Simulation summary

With rVV10, we obtain for PbGeSe2 in P-6m2 a crystal density of 5.274 g/cc, an average nearest-neighbor distance of 2.732 Å, an a-axis lattice constant of 3.947 Å, a c-axis length of 20.44 Å and an average Pb-site bond length (4 nearest neighbors) of 3.041 Å.
Calculations on Li2TaNbO6 in R3 (at 4 gigapascals) with r²SCAN yield a calculated Eg^dir of 4.190 eV.
With r²SCAN, we obtain for a nanosheet of WSeTe a calculated energy gap of 1.42 eV.
With PBEsol, we obtain for aluminum nitride (AlN) (at 5 gigapascals) a wavenumber of the lowest-lying optical phonon at the Brillouin zone centre (negative if imaginary) of 234.1 cm^-1, an average high-frequency dielectric constant of 4.537, a mean long-wavelength refractive index of 2.130 and an optical anisotropy Δn (ne − no) of 0.054. When AlN (P63mc) at ambient pressure is measured, the electronic permittivity is 4.6 and the refractive index is 2.15 (at 413.3 nm).